First-principles data

PBEsol on HSE06 geometries gives a defect pair of a Fe-for-Ga substitution and a S-for-N substitution in wurtzite GaN (P63mc) (charge 0, spin 2, about Cs symmetry, nucleus: Ga with 4 N at 1.95 to 1.96 Å, 4.76 Å from the atom with the most spin) a ⁶⁹Ga quadrupole coupling constant of 1.98 MHz and a Voronoi spin population of the atom of 0.009 electrons.